First-principles data

| Crystal | Case | Functional | Remark | Result |
|---|---|---|---|---|
| reconstructed, unterminated β-Si₃N₄(0001) slab | one impact of a neutral 25 eV Cl atom, θ = 0° from the surface normal, impact parameter b = 1.78 Å (N, depth 0.8 Å) and 0.46 Å (Si, depth 1.9 Å), T_slab = 0 K, depth = 0 at the topmost host atom, negative above | r2SCAN molecular dynamics | one trajectory, not a mean | projectile KE after 40.2 fs 1.95 eV; projectile KE after 57.7 fs 2.76 eV; projectile KE after 140.1 fs 2.64 eV; projectile KE after 293.2 fs 0.38 eV; projectile KE after 461.6 fs 0.49 eV; projectile KE after 632.8 fs 0.33 eV |
| clean W(110) surface | one impact of a neutral 5 eV F atom, θ = 0° from the surface normal, impact parameter b = 0.87 Å (W, top layer) and 0.84 Å (W, depth 2.1 Å), T_slab = 0 K, depth = 0 at the topmost host atom, negative above | r2SCAN molecular dynamics | one trajectory, not a mean | projectile KE after 39 fs 8.01 eV; projectile KE after 46 fs 7.92 eV; projectile KE after 75.8 fs 6.83 eV; projectile KE after 106.2 fs 7.26 eV; projectile KE after 138.7 fs 5.49 eV; projectile KE after 177.8 fs 2.85 eV |
| amorphous Al₂O₃ with no surface termination | one impact of a neutral 25 eV Ar atom, θ = 0° from the surface normal, impact parameter b = 0.83 Å (O, depth 1.5 Å) and 1.21 Å (Al, depth 1.9 Å), T_slab = 0 K, depth = 0 at the topmost host atom, negative above | r2SCAN molecular dynamics | one trajectory, not a mean; a learned potential made the glass | projectile KE after 1.2 fs 25.02 eV; projectile KE after 7.1 fs 24.79 eV; projectile KE after 13.1 fs 22.87 eV; projectile KE after 19.7 fs 14.91 eV; projectile KE after 21.2 fs 12.68 eV; projectile KE after 30.4 fs 4.73 eV |
| hydroxylated monoclinic HfO2(-111), with 2.3 terminal OH, 2.3 bridging OH and 2.3 H2O per nm² | one impact of a neutral 25 eV Ar atom, normal incidence, impact parameter 1.16 Å to H (0.2 Å above the top) and 1.18 Å to O (0.3 Å below the top), slab at 0 K, at the instant of peak force on the projectile | r2SCAN molecular dynamics | the total energy wasn't well conserved; one trajectory, not a mean | E_k(projectile) 1.37 eV |
| Cl/Cu(111) with 9.1 Cl per nm² added to the bare surface | one impact of a neutral 15 eV Ar atom, incidence along the surface normal, impact parameter 0.84 Å with respect to Cl at height 1.6 Å and 0.17 Å with respect to Cu at depth 0.4 Å, surface temperature 0 K, depth counted downward from the top host atom | r2SCAN molecular dynamics | the total energy wasn't well conserved; one trajectory, not a mean | projectile KE after 1.3 fs 15.01 eV; projectile KE after 8.9 fs 14.92 eV; projectile KE after 16.6 fs 14.10 eV; projectile KE after 24.9 fs 9.85 eV; projectile KE after 31.1 fs 5.63 eV; projectile KE after 38.7 fs 3.71 eV |
| Si₀.₅Ge₀.₅(100)-(2×1):Cl surface with one Cl bonded to each dimer atom | one impact of a neutral 50 eV Ar atom, normal incidence at 0 K, aimed 0.1 Å off the highest Si, the path missing an Cl 1.9 Å above the top by 0.64 Å and a top-level Si by 0.10 Å, z measured downward from the host's highest atom, negative above it | r2SCAN molecular dynamics | one trajectory, not a mean | projectile KE after 0.8 fs 50.01 eV; projectile KE after 5 fs 49.93 eV; projectile KE after 9.2 fs 48.97 eV; projectile KE after 13.5 fs 42.88 eV; projectile KE after 18.5 fs 23.32 eV; projectile KE after 26 fs 13.58 eV |
| freestanding monolayer h-BN | one impact of a neutral 25 eV Cl atom, normal incidence, on a line 0.71 Å from B and 0.73 Å from N, both at the top, slab at 0 K, depth measured down from the highest host atom, negative above it | r2SCAN molecular dynamics | one trajectory, not a mean | projectile KE after 52.8 fs 0.83 eV; projectile KE after 93.8 fs 0.11 eV; projectile KE after 129.8 fs 1.15 eV; projectile KE after 161 fs 0.44 eV; projectile KE after 241.3 fs 0.26 eV; projectile KE after 283.2 fs 0.18 eV |
| initially bare Si(100), with buckled dimers (p(2×2)), after adding 10.2 Cl per nm² | one impact of a neutral 25 eV H atom, incident along the normal, aimed at a point 0.1 Å from the highest Si atom, on a line that passes 1.85 Å from Cl 1.0 Å above the top and 0.10 Å from Si at the top, slab at 0 K, depths below the host's highest atom, negative above it | r2SCAN molecular dynamics | the pseudopotentials make the closest collision's repulsion too low; one trajectory, not a mean | projectile KE after 5.5 fs 17.82 eV; projectile KE after 6.6 fs 21.11 eV; projectile KE after 7.5 fs 21.72 eV; projectile KE after 8.5 fs 21.99 eV; projectile KE after 9.5 fs 22.04 eV |